Computed values

compound & case & method & remark & result \\
\hline
freestanding (110)-oriented rutile TiO$_{2}$ (P42/mnm) film 6 cation layers thick & 2×1 cell, bare, 1 Al on Ti sites and 1 F on O sites per 38 Å² cell, dopants in the outermost cation layer & PBEsol on r2SCAN+rVV10 geometries & not checked against measurements & solution energy (taking up corundum and HF and giving off rutile TiO2 and H2O) -0.402 eV per Al; ΔE$_{vac}$(doped) − ΔE$_{vac}$(undoped) with ΔE$_{vac}$ taken as dopant-side face minus far face -0.07 eV \\
vacuum-separated HfO$_{2}$ (010) slab containing 6 cation planes and constructed from the non-centrosymmetric orthorhombic structure (space group Pca2_1) & polar axis c, 2×1 cell, bare, doped with 1 Al for Hf and 1 interstitial H per 53 Å² cell, dopants in the outermost cation layer at the face with the higher vacuum level before doping & r2SCAN on r2SCAN+rVV10 geometries & not checked against measurements & dissolution energy of aluminium from α-alumina and H$_{2}$O, with monoclinic HfO$_{2}$ as by-product -1.076 eV per Al; change in vacuum level difference upon doping (initially higher-E$_{vac}$ face minus initially lower-E$_{vac}$ face) -0.95 eV \\
vacuum-separated ZrO$_{2}$ (010) slab containing 6 cation planes and constructed from the non-centrosymmetric orthorhombic structure (space group Pca2_1) & spontaneous polarization along c, 2×1 cell, bare surfaces, co-doped with 1 Al (on Zr) and 1 H (interstitial) per 54 Å², dopants in the subsurface (second) cation plane & r2SCAN on r2SCAN+rVV10 geometries & not checked against measurements & dissolution energy of aluminium from α-alumina and H$_{2}$O, with monoclinic ZrO$_{2}$ as by-product -0.384 eV per Al; ΔE$_{vac}$(doped) − ΔE$_{vac}$(undoped) with ΔE$_{vac}$ taken as dopant-side face minus far face -0.17 eV \\